Boltzmann equation in PET-MAD, on a structure that the potential relaxed and DFT didn't, with Sn's mass set to 47.9 run on Ca2Sn3O8 (C2/m), temperature: 300, mass of: Sn, mass: 47.9 finished: relative coherence contribution to the lattice thermal conductivity at 300 K (BTE, machine-learned potential, mass of one element modified) = 3.28 %, MLP-BTE ratio of four-phonon to total scattering for heat-conducting modes at T = 300 K, with the mass of one atomic species altered = 3.8 %, mean free path Λ_50 at which the normalized cumulative κ_lat reaches 0.5 (BTE with an ML potential, one element's mass modified, T = 300 K) = 48.2 nm, κ_L along a at 300 K (MLIP + BTE, one element's mass changed) = 8.12 W m⁻¹ K⁻¹, lattice thermal conductivity along the b axis at 300 K from the Boltzmann transport equation using a machine-learning potential with the atomic mass of one element changed = 12.88 W m⁻¹ K⁻¹, c-axis κ_L at 300 K (MLIP, phonon BTE, one element's mass modified) = 12.71 W m⁻¹ K⁻¹
r2SCAN run on tetragonal Ni1 O6 Sr2 Ta1 (I4/m, No. 87) (remark: the magnetic order is undecided) finished: max. atomic moment = 0.91 Bohr magnetons, magnetization = 0.10 T, absolute spin polarisation at the Fermi level = 100 %, E(lowest non-FM order) − E(FM) = 0.0 meV per magnetic atom
r2SCAN run on orthorhombic Ag1 As1 O2 (Pbca, No. 61) finished: mass per unit volume = 5.26 g cm⁻³, ΔE vs. competing phases = 69 meV atom⁻¹, energy of cohesion = 3.72 eV/atom
Boltzmann equation in the hybrid HSE06 run on monoclinic Al1 Ga2 In1 O6 (C2/c, No. 15) finished: fractional contribution of the wave-like channel to κ_ph at T = 300 K (BTE, HSE06 force constants) = 3.02 %, κ_L,max/κ_L,min at 300 K (HSE06, BTE) = 1.61, lowest principal lattice thermal conductivity (LTC) at 300 K from an HSE06 phonon BTE calculation = 9.82 W m⁻¹ K⁻¹, mean fractional phonon linewidth ⟨Γ/ω⟩ at T = 300 K from HSE06 = 1.2 %, κ_l,avg (HSE06, T = 300 K) = 12.35 W m⁻¹ K⁻¹
r2SCAN run on cubic Ca3 O12 Ta4 (Im-3m, No. 229) finished: ΔE_f = -3.15 eV/atom
r2SCAN run on rock-salt hafnium(IV) carbide (Fm-3m, No. 225) finished: spin polarization of the current (negative for minority spin) = 0.00 %, smallest principal value of the plasma frequency tensor = 3.70 eV, maximum directional plasma frequency ω_p,max = 3.70 eV, resistivity–mean free path product = 27.9 10⁻¹⁶ Ω m², (ρλ)_min (best transport axis) = 27.9 10⁻¹⁶ Ω m², ρ × λ (worst-case axis) = 27.9 10⁻¹⁶ Ω m²
r2SCAN run on CsCl-type CaPd finished: Allen-Dynes logarithmic average frequency ω_ln calculated with the r2SCAN functional = 9.3 meV, λ × mean-squared phonon energy = 28.1 meV²
HSE06, on the structure from r²SCANh, of the electrons alone, at long wavelengths run on BaZr5O11 (P21/c) finished: HSE06 refractive index = 1.955, optical birefringence from the HSE06 hybrid functional = 0.042